| compound | space group | functional | remark | top optical phonon [cm-1] |
|---|---|---|---|---|
| Mn2 Si2 Tb1 | I4/mmm | r²SCAN | without LO-TO splitting | 385 |